- HgCd5Se3Te3 (space group Cm): DFT-PBEsol unit-cell edge length a 7.717 angstrom, lattice parameter b 13.36 angstrom, unit-cell parameter c 7.722 angstrom, theoretical density 6.114 g/cm3, mean distance to the closest neighbouring atom 2.682 angstrom, β angle of the conventional unit cell 109.5 degrees
- Cd4CCl4 (space group I4/mmm): DFT-r2SCAN unit-cell edge length a 4.760 angstrom, unit-cell parameter c 15.43 angstrom, theoretical density 5.731 g/cm3, mean distance to the closest neighbouring atom 2.586 angstrom